First-principles data

Within MS2, tetragonal potassium tetrafluoroaurate in I4/mcm, #140 is found to have a calculated electronic band gap of 2.81 eV.